DFT results

W(110), with half a layer of O in threefold hollows (2×1), reaction Ru(tmm)(CO)3 → C7H5O3Ru* + H* (by C-H scission, on the surface's metal atoms; Ru(tmm)(CO)3 = tricarbonyl(trimethylenemethane)ruthenium), 1.13 nm² cell | optB88-vdW//r²SCAN+rVV10 (remark: r2SCAN+rVV10 missed its lab check on barriers; a structure isn't fully relaxed; the saddle may be that of another motion) | transition-state energy (relative to the separated reactants) 0.09 eV
bare Mo(110), reaction Al(iBu)3 → C12H26Al* + H* (by C-H scission; Al(iBu)3 = triisobutylaluminium) at a full inhibitor layer of butanethiol (bound by BuSH → C4H9S* + ½ H2; 5.9 per nm²), less one molecule per cell,, 1.54 nm² cell | optB88-vdW//r²SCAN+rVV10 (remark: not checked against measurements; an unconfirmed saddle) | transition-state energy (relative to the separated reactants) 0.62 eV | activation barrier (from the adsorbed state) 1.61 eV | shift of the transition-state energy by the inhibitor (inhibited less uninhibited surface, each at its best site) 2.69 eV
TiN(100) (clean surface), reaction MoO2Cl2 → MoO2Cl* + Cl* at a full inhibitor layer of p-toluidine (bound by toluidine → C7H8N* + ½ H2; 5.6 per nm²), in-plane cell area 1.78 nm² | optB88-vdW//r²SCAN+rVV10 (remark: not checked against measurements; from a constrained structure, not a true saddle; the inhibitors move aside, over an unknown barrier) | transition-state energy (relative to the separated reactants) 3.58 eV | activation barrier (from the adsorbed state) 4.17 eV | shift of the transition-state energy by the inhibitor (inhibited less uninhibited surface, each at its best site) 7.07 eV
hydroxyl-covered hexagonal La2O3(0001) (OH coverage 10.0 nm⁻²), reaction O-H* + Hf(NMe2)4 → O-Hf(NMe2)3* + HNMe2 (Hf(NMe2)4 = tetrakis(dimethylamido)hafnium) at a full inhibitor layer of butanethiol (bound by BuSH + OH* → C4H9S* + H2O; 5.8 per nm²), less one molecule per cell,, in-plane cell area 1.20 nm² | rev-vdW-DF2//r²SCAN+rVV10 (remark: not checked against measurements; from a constrained structure, not a true saddle; the slab has a lower form; the surface has many forms, and lower ones may exist) | transition-state energy (relative to the separated reactants) 4.82 eV | activation barrier (from the adsorbed state) 5.45 eV | shift of the transition-state energy by the inhibitor (inhibited less uninhibited surface, each at its best site) 6.11 eV
amorphous HfO2 with 6.7 OH per nm², reaction [C5H7O2]* + Hf(MeCp)2Me2 → Me* + [C5H7O2]Hf(MeCp)2Me* (Hf(MeCp)2Me2 = dimethylbis(methylcyclopentadienyl)hafnium) at a full inhibitor layer of acetylacetone (enol) (bound by Hacac + OH* → C5H7O2* + H2O; 3.3 per nm²), less one molecule per cell,, 1.19 nm² cell | optB88-vdW//r²SCAN+rVV10 (remark: not checked against measurements; an unconfirmed saddle; one patch of a glass that a learned potential made) | transition-state energy (relative to the separated reactants) 1.16 eV | activation barrier (from the adsorbed state) 2.10 eV
Cu(111) (clean surface), reaction AlHMe2 → AlHMe* + Me* (AlHMe2 = hydridodimethylaluminium) at a full inhibitor layer of butanethiol (bound by BuSH → C4H9S* + ½ H2; 6.1 per nm²), in-plane cell area 1.48 nm² | rev-vdW-DF2//r²SCAN+rVV10 (remark: not checked against measurements; from a constrained structure, not a true saddle; the inhibitors move aside, over an unknown barrier; the top may be a constrained point on the way into the layer) | transition-state energy (relative to the separated reactants) 1.66 eV | shift of the transition-state energy by the inhibitor (inhibited less uninhibited surface, each at its best site) 2.51 eV
amorphous Al2O3 with 7.2 OH per nm², carrying the product of O-H* + Ru(EtCp)(dmpd) → O-Ru(EtCp)* + Hdmpd, reaction Ru(EtCp)* + H2 → RuH(EtCp)* + H* (with that H on an atom that held the fragment), 1.11 nm² cell | rev-vdW-DF2//r²SCAN+rVV10 (remark: not checked against measurements; one patch of a glass that a learned potential made; the slab has a lower form) | transition-state energy (relative to the separated reactants) 0.61 eV | reaction energy (from the separated reactants to the adsorbed products) 0.19 eV
dried a-SiO2 with strained, exposed Si sites and 1.4 free OH/nm², reaction O-[C3H9Si]* + HfCl4 → O-HfCl3* + [C3H9Si]Cl at a full inhibitor layer of (dimethylamino)trimethylsilane (bound by SiMe3(NMe2) → SiC3H9* + C2H6N*; 0.7 per nm²), in-plane cell area 1.45 nm² | rev-vdW-DF2//r²SCAN+rVV10 (remark: not checked against measurements; one patch of a glass that a learned potential made; the slab has a lower form) | transition-state energy (relative to the separated reactants) 1.33 eV | activation barrier (from the adsorbed state) 2.11 eV | reaction energy (from the separated reactants to the adsorbed products) 0.52 eV | reaction energy (from the separated reactants to the separated products) 0.06 eV
Ru(0001) (clean surface), reaction [C3H5O]* + Ru(tmm)(CO)3 → [C3H5O]Ru(tmm)(CO)2* + CO (Ru(tmm)(CO)3 = tricarbonyl(trimethylenemethane)ruthenium) at a full inhibitor layer of acetone (bound by acetone → C3H5O* + ½ H2; 4.4 per nm²), less one molecule per cell,, in-plane cell area 1.57 nm² | optB88-vdW//r²SCAN+rVV10 (remark: not checked against measurements; a lower path may exist; the top may be a constrained point on the way into the layer) | transition-state energy (relative to the separated reactants) -0.41 eV
amorphous Ta2O5 with 4.7 OH per nm², reaction [C4H9S]* + MoCl5 → Cl* + [C4H9S]MoCl4 at a full inhibitor layer of butanethiol (bound by BuSH + OH* → C4H9S* + H2O; 3.1 per nm²), less one molecule per cell,, 1.27 nm² cell | optB88-vdW//r²SCAN+rVV10 (remark: not checked against measurements; one patch of a glass that a learned potential made; the slab has a lower form) | transition-state energy (relative to the separated reactants) -1.60 eV | activation barrier (from the adsorbed state) 0.01 eV | reaction energy (from the separated reactants to the adsorbed products) -1.67 eV | reaction energy (from the separated reactants to the separated products) -0.50 eV
Co(0001) (clean surface), reaction [C5H7O2]* + CoCp(CO)2 → [C5H7O2]Co(C5H5)(CO)* + CO (CoCp(CO)2 = dicarbonyl(cyclopentadienyl)cobalt) at a full inhibitor layer of acetylacetone (enol) (bound by Hacac → C5H7O2* + ½ H2; 2.7 per nm²), less one molecule per cell,, in-plane cell area 1.47 nm² | optB88-vdW//r²SCAN+rVV10 (remark: not checked against measurements; from a constrained structure, not a true saddle) | transition-state energy (relative to the separated reactants) -1.01 eV | activation barrier (from the adsorbed state) 1.09 eV
hydroxylated wurtzite ZnO(0001), with 5.6 bridging OH per nm², reaction O-H* + HfCl4 → O-HfCl3* + HCl at a full inhibitor layer of (dimethylamino)trimethylsilane (bound by SiMe3(NMe2) + H* → SiC3H9* + C2H7N; 2.8 per nm²), less one molecule per cell,, 1.44 nm² cell | rev-vdW-DF2//r²SCAN+rVV10 (remark: not checked against measurements; from a constrained structure, not a true saddle; the polar slab has an unscreened field; the products lie above the transition state) | transition-state energy (relative to the separated reactants) -2.40 eV | shift of the transition-state energy by the inhibitor (inhibited less uninhibited surface, each at its best site) 0.00 eV